DFT results

BEEF-vdW gives a neutral Ti-site vacancy (site 2 of 2) in ordered Zr0.2Ti0.8Se2 (space group P-3m1, trigonal) (supercell of 45 atoms) a density of states within about 0.4 eV of the Fermi level of 0.437 states/eV per atom.